| formula | space group | case | functional | remark | result |
|---|---|---|---|---|---|
| N_O + H near the interface of amorphous Al₂O₃ on amorphous InGaZnO₄ | - | 2.7 Å deep in a-InGaZnO₄, measured from interface 2 | HSE06 | one site in one model; its depth differs with its charge | net spin moment of the cell at charge +4 2 μ_B; Hirshfeld spin moment of the N atom carrying the most spin, charge state +4 0.95 μ_B |
| the gas-phase dissociative ionization e⁻ + CF3OCF3 → CF3O⁺ (much stretched) + CF3 + 2 e⁻ | - | parent molecule: bis(trifluoromethyl) ether | r2SCAN-D4//ωB97X-D3(BJ) | DFT may falsely share the charge between the ion's pieces | thermochemical threshold Eth(0 K) 16.95 eV |
| NbAl3 | I4/mmm | (211) surface, outer planes as cut: Nb/Al/Al/Al at depths of 0.0/0.4/0.8/1.3 Å, axes: 3.8 × 3.8 × 8.6 Å | optB88-vdW//rev-vdW-DF2 | not checked against measurements | E_vac − EF 3.86 eV |
| Ru(0001) surface carrying 1.3 adsorbed nitrogen atoms per nm², with no termination before adsorption | - | 0.76 nm² supercell | r2SCAN+rVV10 | this method missed its lab check on level shifts | work function 5.19 eV; Φ(modified) − Φ(unmodified) 0.11 eV |
| a 2-atom Ag cluster on Al(111) | - | lowest flat-lying form | r2SCAN+rVV10 | - | shortest Ag-Ag bond length in the cluster 2.77 Å; d_min to surface Al 2.60 Å; Hirshfeld net spin population N↑ − N↓ of the cluster 0.0 μ_B; cluster/support interaction energy with the isolated cluster kept at its adsorbed geometry (positive for attraction) 3.49 eV |
| bcc W(110)/W(110) interface with 7 × 10¹⁴ H atoms/cm² between the two sides | - | written bottom/top, parallel close-packed rows | r²SCAN | an idealized interface | mean Bader net charge q of the H atoms in the interfacial layer -0.43 e; nearest-neighbour H–W spacing (minimum) 1.88 Å |
| an adlayer of SiCl on Rh(211) | - | 1.07 nm² cell | RPBE//rev-vdW-DF2 | - | adlayer energy of formation normalized per adsorbate, 0.9 adsorbates per nm², reference gases SiH₄, HCl and H₂ -2.98 eV; adlayer energy of formation normalized per adsorbate, 2.8 adsorbates per nm², reference gases SiH₄, HCl and H₂ -2.95 eV; adlayer energy of formation normalized per adsorbate, 3.7 adsorbates per nm², reference gases SiH₄, HCl and H₂ -2.77 eV; adlayer energy of formation normalized per adsorbate, 5.6 adsorbates per nm², reference gases SiH₄, HCl and H₂ -2.52 eV; adlayer energy of formation normalized per adsorbate, 7.5 adsorbates per nm², reference gases SiH₄, HCl and H₂ -2.33 eV; adlayer energy of formation normalized per adsorbate, 9.4 adsorbates per nm², reference gases SiH₄, HCl and H₂ -2.03 eV |
| the gas-phase dissociation CF2ClBr → CFClBr + F | - | - | B2GP-PLYP-D3(BJ)//ωB97X-D3(BJ) | not checked against measurements | bond dissociation energy (BDE) at 0 K 4.75 eV |
| cubic Y₂O₃ | Ia3̄ | N-on-O substitution, charge -1, atom: Y with 1 N at 2.23 Å and 5 O at 2.26 to 2.38 Å, 2.2 Å from the defect | r²SCAN | - | ground-state q_Bader(Y) 2.13 e; Bader charge difference Δq of Y (defective minus pristine crystal) -0.07 e |
| CH₃I adsorbed on the Cu(111) surface | - | - | RPBE//rev-vdW-DF2 | the same calculation in rev-vdW-DF2 missed its lab check | ΔE_ads (negative for stable adsorption) 0.12 eV; formation energy w.r.t. CH₄(g) + HI(g) + H₂(g) 0.85 eV |
| isolated neutral Rb–Ba diatomic system | - | for the lowest state found, signed by the polarity of the barium end | scalar-relativistic r2SCAN | - | electric dipole moment at an internuclear distance of 3.75 Å -3.68 D; electric dipole moment at an internuclear distance of 4 Å -1.53 D |
| dissociation of adsorbed SiHCH₃ into adsorbed SiCH₃ and H on the Ni/Si-terminated NiSi(111) surface | - | - | r2SCAN+rVV10//rev-vdW-DF2 | the same calculation in rev-vdW-DF2 missed its lab check; the surface itself rearranges; the saddle is mainly another motion than the bond's breaking | reaction barrier measured from the adsorbed reactant 0.23 eV |
| [Au(C₆H₅N₃)(H₂O)]⁺ in aqueous solution | - | linear, singlet, ligand bound by 1 ring N, protonated at ring N; ligand, in any protonation state: benzotriazole | B3LYP-D4/C-PCM with no outer waters | - | bond length d(Au–N) to the ligand's ring donor atom 2.009 Å; Au–OH2 bond length 2.084 Å |
| additional silver atom in the amorphous Ti₄₂Si₈N₅₀ matrix | - | relaxed from the largest voids, site-averaged | r²SCAN | a learned potential made the glass | Bader charge of Ag at rest -0.06 e; QTAIM atomic volume of Ag at the equilibrium position 19.5 Å³; Ag magnetic moment at the energy minimum 0.0 μ_B; dNN of Ag at its relaxed site 2.33 Å |
| chlorine interstitial (Cl_i) in a-In-Ga-Zn-O with In:Ga:Zn = 1:3:2 | - | site where the -1 charge state is a chloride anion, Cl coordinated to one Zn at 2.35 Å and two In at 2.54 and 2.67 Å, EF at the conduction band edge, with respect to 1/2 Cl₂ | HSE06 | a learned potential made the glass; not checked against measurements; one site in one model | E^f (q = -1) -0.50 eV |
| amorphous phase of In-Ga-Zn-O with 5:1:6 cation stoichiometry | - | In atom (bonded to 5 O; to 6 O without the defect; 3.68 Å from the defect) at an O vacancy (charge +2; the missing O was bonded to 1 In, 1 Ga and 1 Zn; nearest metals Zn at 2.4 Å, Ga at 2.7 Å, In at 2.8 Å, Zn at 3.2 Å and Zn at 3.3 Å) | HSE06 on r2SCAN geometries | such values missed their lab check, which had only other elements; a learned potential made the glass | ¹¹⁵In C_Q 146 MHz |
| low-density amorphous InGaZnO₄ (4.75 g/cm³) | - | O atom (bonded to 1 In and 2 Ga; 3.03 Å from the defect) at an O vacancy holding two H (charge +2; as one H on metal and a hydroxyl; the missing O was bonded to 2 In and 1 Zn; nearest metals In at 2.0 Å, Zn at 2.5 Å, Zn at 2.8 Å, Zn at 3.7 Å and Ga at 4.0 Å) | r²SCAN | such values missed their lab check; a learned potential made the glass; includes a lasting rearrangement of the glass | ¹⁷O C_Q 4.58 MHz; asymmetry ηQ of the quadrupole coupling tensor 0.28 |
| aqueous [Hf(H2PO2)(OH)3(H2O)2] | - | distorted octahedral, singlet, ligand bound by 1 O; ligand, in any protonation state: hypophosphite | ωB97M-V/SMD//B3LYP-D4 with no outer waters | - | net atomic charge of hafnium from intrinsic atomic orbitals 1.71 e; IAO charge on the H₂PO₂ ligand -0.57 e; mean partial charge per coordinated hydroxide in the intrinsic atomic orbital basis -0.48 e; mean IAO charge of the aqua ligands 0.14 e; highest IAO charge on any H atom 0.438 e |
| gaseous ZrCp(NH2) | - | name: amido(cyclopentadienyl)zirconium | ωB97M-V//ωB97X-D3(BJ) | - | energy change on structural relaxation of the cation after vertical ionization -0.05 eV |
| slab model of the tetragonal ZrO₂ (100) surface (P42/nmc, free-standing, 3 cation layers) | - | pristine surface, indexed using lattice parameters 3.6, 3.6 and 5.2 Å | one-shot HSE06 on r2SCAN+rVV10 orbitals and geometries | not checked against measurements; the film left that phase as it relaxed, and what it became depends on the search | surface excess energy per unit area relative to the parent crystal, averaged over both sides 1.225 J/m²; energy difference E − Em (m: bulk monoclinic P21/c phase) 1050.1 meV per cation |
| electron-impact cracking of Rh(CO)(PF₃) gas to Rh(CO)⁺ + PF₃ + 2e⁻ | - | - | ωB97M-V//ωB97X-D3(BJ) | not checked against measurements; unsure, as CCSD(T) disagrees | thermochemical threshold Eth(0 K) 9.01 eV |
| the gas-phase dissociative electron attachment e⁻ + GaMe2I → GaMeI + CH3⁻ | - | - | ωB97M-V//ωB97X-D3(BJ) | not checked against measurements | thermochemical threshold Eth(0 K) 3.08 eV |
| amorphous Si4O5N2 | - | reaction Si-O + HF → Si-F + H-O of one molecule with one Si-O bond, at one 1.62 Å bond picked as typical, with the attacked Si bonded to 4 O, and the leaving O to 2 Si at an angle of 131° to the bond | r2SCAN on r2SCAN+rVV10 geometries | barely checked against measurements; a learned potential made the glass; probably about 0.2 eV too low, to judge by coupled cluster on molecules | transition state energy ETS (referenced to the free gas and pristine glass) 1.15 eV; barrier height from the molecule's lowest-energy configuration adjacent to the bond 1.50 eV |
| oxidative addition of HCl to Rh(acac)(CO) to form RhH(acac)Cl(CO) in the gas phase | - | acac: acetylacetonate | ωB97X-D3(BJ) | - | Hirshfeld charge at the Rh center of the product 0.42 e |
| gas-phase dissociative ionization e⁻ + CF3CH=CHF → CF3⁺ + CHF=CH + 2 e⁻ | - | parent molecule: (E)-1,3,3,3-tetrafluoropropene | r2SCAN-D4//ωB97X-D3(BJ) | - | thermochemical threshold Eth(0 K) 13.55 eV |
| aqueous-phase Si–H scission of Si(OH)₂F-H by the HF₂⁻ ion | - | associative pathway, 3 additional explicit waters, etchant concentration 1 mol/L | PBE0-D3(BJ)/SMD//B3LYP-D4 | this method missed its lab check; the change with temperature is unreliable | log10 of the reaction rate per bond in 1/s from the Eyring equation at 80 °C with 1 M etchant 3.7 |
| an isolated pair of neutral Be and Pt atoms | - | lowest electronic state found, head-on collision, by centre-of-mass energy | scalar-relativistic r2SCAN | not checked against measurements | r_min at 300 eV 0.588 Å; r_min at 1000 eV 0.3936 Å; r_min at 3000 eV 0.2522 Å |
| methylated amorphous SiO₂ with 2.8 Si-CH₃/nm² and 1.4 OH/nm² (model of SiOCH) | - | inhibitor layer of phenol (bound by phenol → C6H5O* + H*, opening a bond of the surface), surface cell area 1.45 nm² | r2SCAN+rVV10 | this method missed its lab check on layers' densities and losses; one patch of a glass that a learned potential made; the slab may have a lower form; this layer may not form | maximum coverage before sites run out or added molecules gain over 0.5 eV less than the first 3.4 molecules per nm² |
| amorphous In-Ga oxide (In:Ga = 1:1) | - | O atom (bonded to 3 In and 1 Ga; 3.48 Å from the defect) at an O vacancy (charge 0; the missing O was bonded to 1 In and 2 Ga; nearest metals Ga at 1.5 Å, Ga at 1.6 Å, In at 2.3 Å, In at 3.5 Å and Ga at 3.6 Å) | r²SCAN | not checked against measurements; a learned potential made the glass; includes a lasting rearrangement of the glass; with the core hole its sign may differ | initial-state contribution to the O 1s binding energy shift from the average over O atoms in the defect-free film 0.10 eV; change in the atom's initial-state O 1s binding energy on introducing the defect -0.09 eV |
| initially bare GaN(10-10), after adsorbing 6.1 F per nm² | - | 0.99 nm² cell | r2SCAN+rVV10 | a rebuilt layer, which a real surface needn't reach | mean atoms-in-molecules (AIM) charge by Bader partitioning for added F with Ga coordination number 2 -0.77 e; average F-Ga distance for added F with 2 bonded Ga neighbors 1.970 Å |
| SiCO glass without hydrogen (carbon content 9 at.%, represented by Si₄₂C₁₀O₆₄) | - | reaction Si-O + HCl → Si-Cl + H-O of one molecule with one Si-O bond, one bond chosen for a low TS, 1.65 Å long, coordination 3 O + 1 C at the attacked Si and 2 Si at the leaving O, angle at that O 92° | PBE0-D3(BJ) on r2SCAN+rVV10 geometries | the glass is a bond-switching model; the highest of 2 saddles | calculated Γ-point band gap of the cell at the transition state 6.70 eV |
| diamond cubic Si | Fd-3m | B on Si's site next to interstitial Fe, charge 0, C3v symmetry, atom: the defect's B, with 4 Si and 1 Fe as neighbours | r²SCAN | further local modes may be missing | on-site force constant along the stiffest axis (all other atoms fixed) 14.8 eV/Å²; middle eigenvalue of the on-site force-constant matrix with all other atoms held fixed 10.1 eV/Å²; lowest eigenvalue of the single-atom Hessian (all other atoms frozen) 9.94 eV/Å² |